According to rev-vdW-DF2//r2SCAN+rVV10, ZrCl4 adsorbed on a full inhibitor layer of aniline (bound by aniline → C6H6N* + ½ H2; 2.7 per nm²) on W (110), bare (A = 1.48 nm² per cell) (remark: not checked against measurements) has a molecular ΔE_ads (negative for binding) of -0.63 eV.
At the r2SCAN+rVV10 level, the reaction [C4H9S]* + RuCpEt(CO)2 → [C4H9S]Ru(C5H5)Et(CO)* + CO (RuCpEt(CO)2 = dicarbonyl(cyclopentadienyl)(ethyl)ruthenium) at a full inhibitor layer of butanethiol (bound by BuSH → C4H9S* + ½ H2; 5.6 per nm²), less one molecule per cell, on clean (100) surface of TiN (A = 1.78 nm² per cell) (remark: not checked against measurements; a higher saddle may lie on the way; from a constrained structure, not a true saddle; its electronic state is in doubt; the reference layer relaxed to a lower form) shows an activation barrier from the adsorbed state of 3.35 eV.
According to optB88-vdW//r2SCAN+rVV10, the reaction OctPO3H2* → OctPO3H2 at a full inhibitor layer of octylphosphonic acid (bound by OctPO3H2 + OH* → PC8H17O3* + H* + H2O; 5.0 per nm²) on a-HfO2 (6.7 OH/nm²) (A = 1.19 nm² per cell) (remark: r2SCAN+rVV10 missed its lab check on layers' densities and losses; one patch of a glass that a learned potential made) has an energy of reaction to the separated products of 2.66 eV.
According to r2SCAN+rVV10, the reaction Mo(CO)6 → Mo(CO)5* + CO on (101)-oriented α-cristobalite SiO2 with surface Si–H species at an areal density of 4.9 nm⁻² (A = 1.63 nm² per cell) has a d_Mo-O (new bond, product state) of 2.51 Å.
At the transition-state theory on optB88-vdW//r2SCAN+rVV10 level, the reaction Ru(EtCp)2 → C14H17Ru* + H* (by C-H scission; Ru(EtCp)2 = bis(ethylcyclopentadienyl)ruthenium) at a full inhibitor layer of 1-hexene (bound by BuCHCH2 → C6H11* + ½ H2; 2.7 per nm²) on bare Cu(111) (1.48 nm² cell, gas at 10 Pa) (remark: not checked against measurements; an unconfirmed saddle; with estimated vibrations) shows an activation energy of the reaction from the adsorbed state, from the local Arrhenius slope at 250 °C of 1.54 eV, a log10 of the first-order rate constant for reaction of the adsorbed species, in s⁻¹, at 250 °C of -1.0, a log10 of the backward rate constant (s⁻¹) at 250 °C of 7.5 and a log10 of the reaction probability per surface collision at 250 °C of -9.7.
At the transition-state theory on r2SCAN+rVV10 level, the reaction N-H* + Ru(EtCp)2 → N-Ru(EtCp)* + EtCpH (Ru(EtCp)2 = bis(ethylcyclopentadienyl)ruthenium) at a full inhibitor layer of pinacolborane (bound by HBpin + H* → BC6H12O2* + H2; 1.7 per nm²) on NH2/NH-terminated amorphous Si3N4 (4.3 NH2/nm², 4.3 NH/nm²) (1.16 nm² slab cell, gas phase at 10 Pa) (remark: not checked against measurements; its edge-sharing tetrahedra may be unusually reactive; one patch of a glass that a learned potential made; the slab has a lower form; with estimated vibrations) shows an activation energy of the reaction from the adsorbed state, from the local Arrhenius slope at 250 °C of 2.50 eV, a log10 of the pre-exponential factor for the reaction from the adsorbed state in s⁻¹ at 250 °C of 12.9, a log10 of the first-order rate constant for reaction of the adsorbed species, in s⁻¹, at 250 °C of -11.2, a log10 of the backward rate constant (s⁻¹) at 250 °C of 9.7, an Arrhenius activation energy of the gaseous product's desorption step, 250 °C of 1.06 eV and a log10(A_des / s⁻¹) for the gaseous product at 250 °C of 18.4.
According to rev-vdW-DF2//r2SCAN+rVV10, bis(ethylcyclopentadienyl)ruthenium adsorbed on a full inhibitor layer of benzenethiol (bound by PhSH → C6H5S* + ½ H2; 1.9 per nm²), less one molecule per cell, on Ru (0001), bare (A = 1.57 nm² per cell) (remark: not checked against measurements; the inhibitors move aside, over an unknown barrier) has a molecular ΔE_ads (negative for binding) of -1.81 eV.
According to HSE06-D3(BJ)//r2SCAN+rVV10, the reaction O-H* + MoO2Cl2 → O-MoO2Cl* + HCl at a full inhibitor layer of acetylacetone (enol) (bound by Hacac + OH* → C5H7O2* + H2O; 2.8 per nm²) on (0001) surface of wurtzite CoO bearing 5.7 bridging OH groups per square nanometre, representing cobalt native oxide (A = 1.40 nm² per cell) (remark: not checked against measurements; from a constrained structure, not a true saddle; its electronic state is in doubt; the top may be a constrained point on the way into the layer; the true top may be higher) has a ΔE_TS (vs. separated reactants) of -0.88 eV, an activation barrier from the adsorbed state of 1.58 eV and an E_TS(inhibited) − E_TS(uninhibited), each at its best site of 0.65 eV.